LDA run on Zr-site-substituted BaZrO₃ in the perovskite structure (4 Hf per 8 f.u.), one stress-free SQS supercell, P2/m symmetry, a_pc ≤ b_pc ≤ c_pc (remark: the same calculation in PBEsol on the r2SCAN+rVV10 structure missed its lab check; its symmetry isn't settled) finished: optical relative permittivity parallel to a = 4.82, electronic dielectric constant ε_∞ along b = 4.82, ε_∞ along c = 4.87
LDA run on Ruddlesden-Popper phase Sr₅Ti₄O₁₃ with 1 La-for-Sr and 1 Na-for-Sr substitutions per 2 formula units, lowest-energy arrangement found, stress-free, space group C2, axes of the ideal Ruddlesden-Popper cell with a ≤ b (remark: the same calculation in PBEsol on the r2SCAN+rVV10 structure missed its lab check; its symmetry isn't settled) finished: optical relative permittivity parallel to a = 5.78, electronic dielectric constant ε_∞ along b = 5.78, ε_∞ along c = 5.37
PBEsol run on anatase-phase TiO₂/GeO₂ superlattice with (001) interfaces, period of 2 + 1 cation planes, relaxed to zero stress, C2/c symmetry, axes a ≤ b referred to the ideal anatase cell (remark: the same calculation in PBEsol on the r2SCAN+rVV10 structure missed its lab check) finished: optical relative permittivity parallel to a = 5.79, electronic dielectric constant ε_∞ along b = 5.79, ε_∞ along c = 5.64
LDA run on anatase TiO₂ supercell of 16 formula units with 1 Dy substituting for Ti and 1 F for O, most favorable arrangement found, P1 symmetry, no external stress, a ≤ b in the ideal anatase frame (remark: the same calculation in PBEsol on the r2SCAN+rVV10 structure missed its lab check; functionals give different space groups) finished: optical relative permittivity parallel to a = 6.34, electronic dielectric constant ε_∞ along b = 6.58, ε_∞ along c = 5.96
LDA run on perovskite-phase BaTiO₃ with Sr occupying 4 of the Ba sites and Hf occupying 4 of the Ti sites in 8 formula units, stress-free P1 structure, one SQS configuration, axes of the pseudocubic cell with a ≤ b ≤ c (remark: the same calculation in PBEsol on the r2SCAN+rVV10 structure missed its lab check) finished: optical relative permittivity parallel to a = 5.25, electronic dielectric constant ε_∞ along b = 5.23, ε_∞ along c = 5.25
PBEsol on r2SCAN+rVV10 geometries run on TiO₂:Sb (rutile, 4 Sb_Ti and 1 V_Ti in 12 formula units), lowest arrangement found, stress-free, space group Pmm2, the ideal rutile cell's axes a ≤ b (remark: this method missed its lab check; the rutile cell can't hold a distortion that may lower it) finished: optical relative permittivity parallel to a = 5.68, electronic dielectric constant ε_∞ along b = 5.68, ε_∞ along c = 6.42
PBEsol on r2SCAN+rVV10 geometries run on perovskite phase of BaTiO₃, coherent epitaxial (001) film on LaNiO₃ substrate, space group P4mm, axes a_pc ≤ b_pc (remark: this method missed its lab check) finished: optical relative permittivity parallel to a = 5.95, electronic dielectric constant ε_∞ along b = 5.95, ε_∞ along c = 4.94
PBEsol on r2SCAN+rVV10 geometries run on TiO₂ in the rutile structure, (101) film coherently strained to SnO₂, space group P1, axes of the ideal rutile cell (remark: this method missed its lab check) finished: optical relative permittivity parallel to a = 6.37, electronic dielectric constant ε_∞ along b = 6.37, ε_∞ along c = 8.32